First-principles data

clean surface of InGaZnO₄ in the amorphous phase, surface Ga atom (bonded to 4 O, and to I of the adsorbate; 1.8 Å below the adsorbate-free surface's top heavy atom) beside intact adsorbed SiH2I2, at a coverage of 0.86/nm²; r2SCAN ΔSCF on r2SCAN+rVV10 geometries (remark: its lab check passed, but had no case like this; one small patch, and a learned potential made the glass; its calibration, in a metal, may not carry over; at best metastable, as a reacted form is lower); Ga 2p3/2 BE (vs. E_vac of the adsorbate-free surface, one-point calibration to experiment) 1122.86 eV